Computed values

* Ti diffusion along the fcc Rh Σ3[1-10](112) STGB: DFT (PBEsol) (remark: the same calculation in r2SCAN missed its lab check) E_seg relative to the most stable bulk Rh site (negative = bound) -0.09 eV